Computed values

Task: estimate the DFT-LDA result for Pb2Sn2Se2TeS (Cm) (-1.6% uniaxial strain along [010]) (remark: doubtful: the cells may differ in a second way, such as a distortion that only some of them made, so their differences needn't come from the stated change).
Answer: calculated lowest direct band-gap energy E_dir 0.312 eV

Task: estimate the PET-OMAD-S (machine-learned potential) result for GaAl2As3 (I-4m2) (+1.2% biaxial strain in the (110) plane).
Answer: cell volume per atom 23.1 Å3/atom

Task: estimate the HSE result for AsInO2 (R-3m).
Answer: bulk modulus K 141 GPa

Task: estimate the GGA-PBEsol result for BaAu2SiTe3Se (P1) (+1.6% uniaxial strain along [100], other dimensions held).
Answer: lowest Γ-point phonon frequency excluding acoustic modes (imaginary reported as negative) 22.16 cm^-1

Q: What does GGA-PBEsol give for InNY2 (P6_3/mmc)?
A: The density of states within about 0.2 eV of the Fermi energy is 0.604 states/eV per atom, the Voigt–Reuss–Hill shear modulus is 53.14 GPa, the Young's modulus (Voigt–Reuss–Hill average) is 133.2 GPa, the stiffness matrix element C11 is 162.9 GPa, the stiffness matrix element C12 is 55.88 GPa and the stiffness matrix element C13 is 50.74 GPa.

Task: estimate the r²SCAN result for Ni3Ge (P63/mmc) (on the lattice of Ni3Sn).
Answer: mean NN distance 2.590 Å and avg. NN distance at the Ge site (12 neighbors) 2.609 Å

Task: estimate the r²SCAN result for Zr3Co (Cmcm).
Answer: maximum first-shell Co–neighbour separation r_max 2.616 Å

Q: What does SCAN+rVV10 give for NbTa2W3 (P-3m1)?
A: The ΔE_f is -0.07 eV atom⁻¹.

Task: estimate the r²SCAN result for Al2As3In2Sb (P-4m2) (-1.5% strain applied along the [001] axis).
Answer: calculated lowest direct band-gap energy E_dir 0.838 eV

Task: estimate the PET-OMat-S (machine-learned potential) result for CuGaMg (P-62m).
Answer: cell volume per atom 16.4 Å3/atom

Q: What does r²SCAN give for Ba2Cd3Ge4Mg (C222)?
A: The cell volume per atom is 24.9 Å3/atom.

Task: estimate the HSE result for CuIr (Pm-3m).
Answer: cell volume per atom 12.8 Å3/atom